Calculations on lanthanum vanadate (No. 13) (using the LaTaO4 cell parameters) with DFT-LDA yield a theoretical Eg^dir of 2.198 eV.

Calculations on Lu2InGe (No. 38) with AM05 yield a formation enthalpy of -0.6 eV/atom.

With TM, we obtain for MgHf2O5 (No. 63) a volume per atom of 13 A^3/atom.

With HSE06 hybrid DFT, we obtain for ordered Zr0.5Ti0.5PtCuIn (No. 115) a lowest zone-centre optic mode frequency (negative when imaginary) of 22.68 1/cm.